Calculated properties

We ran HSE06 on r²SCAN geometries on a Ga atom (with a share of the trapped electrons; neighbours O at 1.92, 1.93, 1.95 and 2.02 Å; nearest metal Zn at 3.07 Å; 1.85 Å from the defect) at an O vacancy (charge 0; the missing O was bonded to 3 In and 1 Ga; nearest metals Ga at 1.8 Å, In at 2.0 Å, In at 2.3 Å, In at 2.6 Å and Ga at 3.6 Å) in am-InGaZnO4 (remark: such values missed their lab check; a learned potential made the glass; it may ionize in a larger cell; the sign means little, as η is near 1) and found that its ⁷¹Ga NMR quadrupolar coupling parameter C_Q is 14.9 MHz and its asymmetry parameter of the nuclear quadrupole interaction is 0.88.

When the adsorbed product of the step O-SiMe2(NMe2)* + H2O2 → O-SiMe2(OOH)* + HNMe2 (earlier: SiMe2(NMe2)2 binds at O-H and loses NMe2 as HNMe2) on α-cristobalite SiO2(101) with 4.9 Q³ silanols/nm² (adsorbed at a surface density of 0.61 × 10¹⁴ per cm²) is calculated with r²SCAN on r²SCAN+rVV10 geometries (remark: the product may have lower forms), the E_vac(with adsorbate) − E_vac(without adsorbate) is -0.15 eV.